First-principles data

Formula  Symmetry  Functional  Bulk modulus [GPa]
Nb2WC3  P-62m, #189  r2SCAN  311